Simulation summary

With r²SCAN, we obtain for substitutional Mg on Si sites at the (131) twin boundary in C54 TiSi2 (solute coverage 1.37 nm⁻², axes a < b < c) a nearest-neighbor Mg-Si distance (shortest) of 2.62 Å, a nearest-neighbor Mg-Ti distance (shortest) of 2.80 Å, a magnesium solute charge by Bader partitioning of 1.55 e and a dilation normal to the GB plane relative to the clean GB of 0.10 Å.